Simulation summary

Within PBE0 with 6% exact exchange, PtGeS in Pca21 (share: 6) is found to have a band gap by PBE0 with 6% exact exchange of 1.06 eV.